Computed values

Task: estimate the HSE06 result for Sn4GeTe5 [R-3m].
Answer: computed minimum vertical band gap 0.243 eV